Simulation summary

- freestanding (101)-oriented tetragonal ZrO2 (P42/nmc) thin film with a thickness of 6 cation layers, indexed on a 3.6 × 3.6 × 5.2 Å cell, with 2 H2O taken up on each face, doped with 1 Sr for Zr and 1 O vacancy per 45 Å² cell, dopants in the middle layers: PBEsol on r2SCAN+rVV10 geometries (remark: not checked against measurements; includes a rearrangement of a face) dissolution energy of rocksalt SrO with displaced host cations forming monoclinic ZrO2 0.299 eV per Sr
- substrate-free Hf0.5Zr0.5O2 film with a thickness of 6 cation layers, cut parallel to the (010) plane of the polar Pca21 crystal, polar axis c, Hf and Zr in alternate planes, 2×1 cell, bare, doped with 1 Sr for Hf and 1 O vacancy per 53 Å² cell, dopants in the middle layers: r2SCAN+rVV10 (remark: not checked against measurements; includes a lasting rearrangement of the host; includes a rearrangement of a face) dissolution energy of rocksalt SrO with displaced host cations forming monoclinic HfO2 0.007 eV per Sr, unsigned change in vacuum-level step relative to the undoped film 1.29 eV